Q: What does PBEsol on r2SCAN geometries give for Sc impurity in Nb₂N (P3̄1m) (element-rich limits at μ_i = μ_i(pure element) or where a vacancy formation energy reaches zero, other compounds neglected) (remark: the same calculation in r2SCAN missed its lab check)?
A: The equilibrium E_a for Nb-vacancy-assisted diffusion from the ground-state site, Nb-rich is 6.44 eV and the equilibrium activation energy for diffusion by the Nb vacancy mechanism, relative to its most stable site (N-rich limit) is 4.83 eV.